{"compound": "trigonal niobium nitride (Nb2N)", "space_group": "P-31m", "system": "solute Zr atoms, chemical potentials bounded by the elemental phases or spontaneous vacancy formation, competing compounds not considered", "method": "PBEsol on r²SCAN geometries", "remark": "the same calculation in r2SCAN missed its lab check", "equilibrium Ea for Nb-vacancy-assisted diffusion from the ground-state site, Nb-rich [eV]": 6.35, "N-rich equilibrium activation enthalpy of diffusion via V_Nb, with its most stable site as the zero of energy [eV]": 4.75}